Calculated properties

KVOTe (space group Pmm2) was studied in DFT (r2SCAN), where its net magnetization equals 0.61 μ_B/atom. Ni₄PdCo₂Fe (space group P4̄m2, No. 115) was studied in LDA (VWN), where its net magnetization equals 1.09 μ_B/atom. Within RPBE, CoMo (space group R3̄m, No. 166) (remark: not the ground state) is found to have a net magnetization of 0.41 μ_B/atom. InCr₂LiF₈ (space group I422, No. 97) (ferromagnetic configuration) was studied in revPBE, where its net magnetization equals 0.67 μ_B/atom.